{"formula": "Fe15GaGe4", "sg": "P4/mmm", "case": "(102) surface", "xc": "DFT-r2SCAN", "surface energy σ [J/m2]": 2.20}
{"formula": "BaWO3(110) slab", "sg": "Pm-3m, no. 221", "xc": "r2SCAN+rVV10", "surface energy σ [J/m2]": 1.52}